Computed values

CMoN₃Ti₃ (space group Pmm2) by SevenNet-l3i5 (machine-learned potential) => bulk elastic modulus 276 GPa
CHfN₃Ti₃ (space group P4/mmm) by DFT (PBEsol) => bulk elastic modulus 282 GPa
Ca-Ni-Al compound CaNi₂Al (space group R-3m) by PET-OMat-S (machine-learned potential) => bulk elastic modulus 62 GPa
C₃Hf₂NV₂ (space group Pmmm) by DFT (PBEsol) => bulk elastic modulus 268 GPa
Rb2NbCl3F (space group Immm) by DFT (PBEsol) => bulk elastic modulus 35 GPa
O₄SiTi (space group P2/c) by DFT (PBEsol) => bulk elastic modulus 262 GPa
In5As4P (space group Imm2) by GFN1-xTB (tight binding) => bulk elastic modulus 55 GPa
copper scandium chromium oxide (CuSc₂CrO₆) (space group C2/m) by PET-OMat-S (machine-learned potential) (remark: doubtful: it relaxed to a cell whose proportions differ from the given one's by over 8%) => bulk elastic modulus 124 GPa
Sc-Pt-Ga compound ScPt₂Ga (space group P6₃/mmc) by DFT (PBEsol) => bulk elastic modulus 167 GPa
AsGaO₄ (space group Cmmm) by SevenNet-0 (machine-learned potential) => bulk elastic modulus 177 GPa
HgMg₂SSe₂ (space group P3m1) by PET-MAD-S 1.6 (machine-learned potential) => bulk elastic modulus 50 GPa
As₃BGa₃N (space group Amm2) by DFT (PBEsol) => bulk elastic modulus 98 GPa
MgAg2TiS4 (space group I-4) by MACE-MPA-0 (machine-learned potential) => bulk elastic modulus 48 GPa
Mg-Sc-Mn compound MgSc₃Mn₂ (space group P4/mmm) by r2SCAN meta-GGA (remark: doubtful: it relaxed to a cell whose proportions differ from the given one's by over 8%) => bulk elastic modulus 55 GPa
Cs2MgI3Cl (space group Immm) by DFT (PBEsol) => bulk elastic modulus 16 GPa
Zn6HfO8 (space group Fm-3m) by PBEsol+U => bulk elastic modulus 151 GPa
CdGePAs (space group I212121) by r2SCAN meta-GGA => bulk elastic modulus 68 GPa
magnesium cadmium lead oxide (MgCd₃Pb₂O₈) (space group R-3m) by DFT (PBEsol) => bulk elastic modulus 127 GPa
NbCo3Al2 (space group P4/mmm) by SevenNet-0 (machine-learned potential) => bulk elastic modulus 197 GPa
barium silver sulfide (BaAg₂S₂) (space group P-3m1) by r2SCAN meta-GGA => bulk elastic modulus 56 GPa
Zr2CSb (space group P63/mmc) by DFT (PBEsol) => bulk elastic modulus 144 GPa
zinc blende InSb (space group F-43m) by r2SCAN meta-GGA => bulk elastic modulus 43 GPa; vs measured: bulk modulus 46.2 GPa
sodium lanthanum ruthenium hydride (NaLaRuH₆) (space group F-43m) by DFT (PBEsol) => bulk elastic modulus 63 GPa
Ti-Ir-Cu compound Ti₄IrCu₃ (space group P4mm) by DFT (PBEsol) => bulk elastic modulus 161 GPa
Ir7Ga (space group Fm-3m) by PET-OMat-S (machine-learned potential) => bulk elastic modulus 309 GPa
Zn-Rh compound ZnRh₂ (space group Fd-3m) by PET-OMat-S (machine-learned potential) => bulk elastic modulus 167 GPa
Hg2ZnSeTe2 (space group Cm) by PET-OMat-S (machine-learned potential) => bulk elastic modulus 38 GPa
B4P2AsSb (space group Amm2) by GFN1-xTB (tight binding) => bulk elastic modulus 146 GPa
Hf-Pd-Pt-Au compound Hf₂PdPt₃Au₂ (space group C222) by PET-OMAD-S (machine-learned potential) => bulk elastic modulus 206 GPa
Ba-Pt-Au compound BaPt₂Au₄ (space group I4/mmm) by DFT (PBEsol) => bulk elastic modulus 140 GPa
hafnium tin antimonide (Hf₂SnSb₃) (space group P-4m2) by N12 => bulk elastic modulus 102 GPa
ordered Al₀.₅Ga₀.₅N (space group Cm) by r2SCAN meta-GGA => bulk elastic modulus 204 GPa